Simulation summary

At the r2SCAN level, the (100) facet of ZrMo₄ in #87 (slab thickness = 10.7 Å) shows a vacuum work function of 4.28 eV.
At the HSE06 level, the (11-20) surface of LaYSeS in R3m (16.1 Å film) shows a vacuum work function of 2.40 eV.
According to HSE06, the (001) facet of NbW in #129 (slab thickness = 12.9 Å) has a vacuum work function of 3.94 eV.
According to PBEsol, the (112̄0) facet of MgZr₃ in #166 (slab thickness = 12.7 Å) has a vacuum work function of 3.41 eV.
At the BEEF-vdW level, the (110) facet of AgAuPdSn in #216 (slab thickness = 13.8 Å) shows a vacuum work function of 4.69 eV.
At the HSE06 level, the (010) facet of Pt₅NiGe₄ in #38 (slab thickness = 5.2 Å) shows a vacuum work function of 5.13 eV.
At the r2SCAN level, the (010) facet of YSc₂CuAl₃Ge₂ in #38 (slab thickness = 5.9 Å) shows a vacuum work function of 3.55 eV.
At the MS-B86bl level, the (311) facet of L12 YbAl₃ (slab thickness = 7.6 Å) shows a vacuum work function of 3.35 eV.